Computed values

## Sn impurity at the Σ9 (221)[1-10] symmetric tilt grain boundary in face-centered cubic Rh, area per solute atom of 0.87 nm²
r2SCAN results
remark: not checked against measurements; the host has moments that may be an artifact
E_seg^FS (substitutional site in bulk Rh → as-cleaved surface site, negative = bound): -1.20 eV